Calculated properties

Within GGA-PBEsol, CdSn4S5 (I4/mmm) is found to have a ΔE_f of -0.46 eV per atom. triclinic C20H10N2 (P-1) (pressurized to 4 GPa) was studied in r²SCAN+rVV10, where its orientationally averaged effective hole mass (harmonic average) equals 2.193 m0. monoclinic TaTiSi4 (P2/c) (biaxially strained by +1.5% in the (100) plane, cell otherwise fixed) was studied in HSE, where its computed bandgap energy equals 0.00 eV. Within HSE, ScInAl2N4 (Cmmm) (at 3 GPa) is found to have an atomic volume of 10.2 Å3/atom.